Calculations on Y on Al's site next to a vacancy of Al in alpha-Al2O3 [R-3c] (charge 0, spin 1/2, about C1 symmetry, nucleus: Al with 6 O at 1.83 to 1.98 Å, 1.98 Å from the atom with the most spin) with HSE (remark: a lower, rearranged state exists) yield an aluminum-27 nuclear quadrupole coupling eQV_zz/h of 5.45 MHz, an EFG asymmetry parameter η of 0.56, an integrated spin magnetization in the atom's Voronoi volume of -0.006 electrons, a spin-up minus spin-down s occupation in the atom's PAW sphere of -0.001 electrons, a site-projected net spin of p character (PAW sphere) of -0.003 electrons and a d-orbital spin population in the atom's PAW sphere of -0.002 electrons.
Calculations on the vacancy-Ga pair (VN–GaAl) in AlN (charge +2, spin 1/2, about Cs symmetry, nucleus: Al with 4 N at 1.87 to 1.91 Å, 3.02 Å from the atom with the most spin, mean of 2 alike) with PBEsol on HSE06 geometries (remark: the sign means little, as η is near 1) yield an aluminum-27 nuclear quadrupole coupling eQV_zz/h of 2.58 MHz.